| Crystal | Symmetry | Theory | Electric field gradient V_zz at the Cu site [10²¹ V/m²] | EFG asymmetry parameter η at Cu | Zero-field ⁶³Cu NQR line frequency [MHz] | ⁶³Cu nuclear quadrupole coupling constant (NQCC) [MHz] |
|---|---|---|---|---|---|---|
| CuYSi | P63/mmc | r2SCAN+rVV10 | 7.30 | 0.00 | 19.41 | 38.82 |
| Cu2BaP4 | Fddd | r2SCAN+rVV10 | 1.56 | 0.52 | 4.32 | 8.29 |
| Cu3O4 | Pm-3n | r2SCAN+rVV10 | -4.30 | 0.00 | 11.44 | 22.87 |